DFT results

rubidium copper manganese selenide RbCuMnSe₂ (space group I-4m2, tetragonal) / r²SCAN+rVV10 / volume: 23.4 Å³/atom
silver zinc indium telluride AgZnInTe₃ (space group C222₁, orthorhombic), (0 1 1)-oriented surface / r²SCAN+rVV10 / surface energy: 0.40 J/m2